Q: What does r²SCAN+U give for inverse spinel nickel cobaltite (space group Imma, #74)?
A: The hole effective mass along c is 4.9 m₀, the a-axis hole mass mh,a is 6.3 m₀ and the effective hole mass parallel to b is 7.7 m₀.

Task: estimate the r²SCAN result for RbLaNb2O7 (space group P4/mmm).
Answer: in-plane (ab) hole effective mass 2.0 m₀

Task: estimate the r²SCAN+U result for Sr3MnSnO7 (space group I4mm, #107).
Answer: in-plane (ab) hole effective mass 4.2 m₀ and hole effective mass along c 2.0 m₀

Task: estimate the r²SCAN+rVV10 result for YBiOSe2 (space group P4/nmm, #129).
Answer: in-plane (ab) hole effective mass 0.13 m₀ and hole effective mass along c 23 m₀

Q: What does r²SCAN give for KAc(CN2)2 (space group I422, #97)?
A: The in-plane (ab) hole effective mass is 1.3 m₀ and the hole effective mass along c is 2.9 m₀.

Q: What does r²SCAN+rVV10 give for Ba2AgGaSe5 (space group Cmc2_1, #36)?
A: The a-axis hole mass mh,a is 0.26 m₀, the hole effective mass along c is 0.70 m₀ and the effective hole mass parallel to b is 23 m₀.

Task: estimate the r²SCAN+rVV10 result for KMnVTe3 (space group P2_1/m, #11).
Answer: effective hole mass parallel to b 0.22 m₀ and valence-band hole effective mass at an angle of 15° to the reciprocal axis c* 47 m₀

Task: estimate the r²SCAN result for K2MoH7 (space group C2/c).
Answer: hole effective mass along c 0.80 m₀

Q: What does r²SCAN give for KSr2AtO6 (space group R-3)?
A: The in-plane (ab) hole effective mass is 3.3 m₀ and the hole effective mass along c is 5.2 m₀.

Task: estimate the r²SCAN result for LiAlSi2O6·H2O (space group P1, #1).
Answer: effective hole mass 10° away from the [011] direction 2.7 m₀ and effective hole mass along a direction tilted 10° from the normal to the b–c plane 3.7 m₀

Q: What does r²SCAN+rVV10 give for K3La3ZrS8 (space group R-3m, #166)?
A: The in-plane (ab) hole effective mass is 1.6 m₀ and the hole effective mass along c is 5.0 m₀.

Q: What does r²SCAN+rVV10 give for TiP2S6 (space group R3, #146)?
A: The in-plane (ab) hole effective mass is 1.1 m₀ and the hole effective mass along c is 7.6 m₀.

Q: What does r²SCAN give for Rb2In2B2P4O16(OH)2 (space group P-1)?
A: The hole effective mass at 13° from the a axis is 4.4 m₀ and the effective hole mass 9° away from the [01−1] direction is 7.6 m₀.

Task: estimate the r²SCAN+rVV10 result for Na3Sr3AlP4 (space group P6_3mc, #186).
Answer: in-plane (ab) hole effective mass 1.7 m₀ and hole effective mass along c 0.41 m₀

Q: What does r²SCAN give for K3CaMg2F9 (space group P-3m1)?
A: The in-plane (ab) hole effective mass is 4.4 m₀ and the hole effective mass along c is 5.0 m₀.

Q: What does r²SCAN give for In2O(AsO4) (space group P-1)?
A: The effective hole mass 14° away from the [1−11] direction is 1.5 m₀, the hole effective mass at 25° from the a axis is 4.4 m₀ and the effective hole mass 18° away from the [111] direction is 8.6 m₀.

Q: What does r²SCAN+rVV10 give for B2F4 (diboron tetrafluoride) (space group P2_1/c, #14)?
A: The effective hole mass 10° away from the [101] direction is 1.4 m₀, the effective hole mass parallel to b is 12 m₀ and the effective hole mass 11° away from the [10−1] direction is 28 m₀.

Q: What does r²SCAN+rVV10 give for C9H12N2O3 (space group P-1)?
A: The effective hole mass 12° away from the [10−1] direction is 2.5 m₀ and the effective hole mass 7° away from the [101] direction is 15 m₀.

Q: What does r²SCAN+U+rVV10 give for K2PbMnBr6 (space group R-3, #148)?
A: The in-plane (ab) hole effective mass is 2.4 m₀ and the hole effective mass along c is 2.9 m₀.

Task: estimate the r²SCAN+rVV10 result for PbFCl-type lead fluoroiodide.
Answer: in-plane (ab) hole effective mass 0.94 m₀ and hole effective mass along c 0.84 m₀

Q: What does r²SCAN+rVV10 give for Cs2Se2O5 (space group Cm)?
A: The hole effective mass along c is 2.7 m₀, the effective hole mass parallel to b is 13 m₀ and the mh* (⊥ bc plane) is 18 m₀.

Q: What does r²SCAN+U give for Tm5V2O12 (space group C2/m, #12)?
A: The effective hole mass parallel to b is 3.6 m₀ and the m* of holes at 3° from the c-axis is 40 m₀.

Task: estimate the r²SCAN result for Ca2GdSbO6 (space group Pc, #7).
Answer: valence-band hole effective mass at an angle of 12° to the reciprocal axis c* 3.8 m₀, effective hole mass parallel to b 6.2 m₀ and hole effective mass at 12° from the a axis 7.7 m₀

Q: What does r²SCAN+rVV10 give for Na8OBr3Cl3 (space group R-3m)?
A: The in-plane (ab) hole effective mass is 16 m₀ and the hole effective mass along c is 4.5 m₀.

Task: estimate the r²SCAN+rVV10 result for C16H14BN6Tl (space group P2_1, #4).
Answer: effective hole mass parallel to b 6.7 m₀, hole effective mass along c 25 m₀ and mh* (⊥ bc plane) 46 m₀

Q: What does r²SCAN+rVV10 give for Dy2S2ICl (space group Pmm2, #25)?
A: The a-axis hole mass mh,a is 0.31 m₀, the effective hole mass parallel to b is 1.6 m₀ and the hole effective mass along c is 17 m₀.

Q: What does r²SCAN+rVV10 give for C16H20N2O6 (space group P-1, #2)?
A: The effective hole mass along a direction tilted 10° from the normal to the b–c plane is 3.6 m₀ and the hole effective mass mh* at 21° from [010] is 16 m₀.

Task: estimate the r²SCAN+rVV10 result for KSe3 (space group C2).
Answer: a-axis hole mass mh,a 0.54 m₀, effective hole mass parallel to b 0.89 m₀ and effective mass of holes along c* 1.9 m₀

Q: What does r²SCAN+U give for Li2Ni3RhO8 (space group C2/m)?
A: The hole effective mass along c is 1.0 m₀, the effective hole mass parallel to b is 2.3 m₀ and the mh* (⊥ bc plane) is 15 m₀.

Q: What does r²SCAN+rVV10 give for K4VS4 (space group P4_2/nmc, #137)?
A: The in-plane (ab) hole effective mass is 12 m₀ and the hole effective mass along c is 11 m₀.

Q: What does r²SCAN+rVV10 give for C9H11N3O2S (space group Cc, #9)?
A: The effective hole mass parallel to b is 7.7 m₀ and the effective hole mass 4° away from the [101] direction is 13 m₀.

Q: What does r²SCAN give for CsB5O8 (cesium pentaborate) (space group Pnma, #62)?
A: The hole effective mass along c is 5.0 m₀, the a-axis hole mass mh,a is 6.5 m₀ and the effective hole mass parallel to b is 7.4 m₀.